CrRuIrAl [F-43m, no. 216]; r²SCAN; calculated energy gap 0.38 eV
LiBaPuTe3 [Cmcm, no. 63]; r2SCAN+rVV10; calculated energy gap 0.82 eV
DyCuGe [P63mc]; HSE06 (remark: 4f levels left out); calculated energy gap 0.00 eV
La4OS4Cl2 [Cmc21, no. 36]; HSE06; calculated energy gap 3.90 eV
KAg2RhF6 [R-3, no. 148]; HSE06; calculated energy gap 3.79 eV
Li6FeF8 [Immm, no. 71]; HSE06; calculated energy gap 4.19 eV
LaNb3O9 [C2, no. 5]; HSE06; calculated energy gap 3.54 eV; vs measured: LaNb3O9 (perovskite): band gap = 3.22 eV
HfNiRu2B [P4/mmm, no. 123]; r²SCAN; calculated energy gap 0.00 eV
Gd2(C2O4)(HPO3)2·4H2O [P-1]; HSE06; calculated energy gap 5.62 eV
Fr2TlSbBr6 [Fm-3m]; HSE06; calculated energy gap 1.33 eV
Ba8Pt4Sc3O18 [Pm-3m, no. 221]; r²SCAN; calculated energy gap 0.00 eV
C16H10N4O8Zn2 [P21/c, no. 14]; HSE06; calculated energy gap 3.19 eV